Computed values

Q: What does r²SCAN+rVV10 give for LiTl2NpSe4 in P2/m?
A: The magnetization M is 0.00 μB per atom.